Simulation summary

Compound  Space group  Case  Theory  Work of adhesion to MgO(001) by r2SCAN [J/m²]  Wetting ratio with MgO(001) by r2SCAN  Energy of the interface with MgO(001) by r2SCAN [J/m²]
ThAsSe  #129  partner: MgO(001), face: (0 0 1)  r²SCAN  0.12  0.15  1.39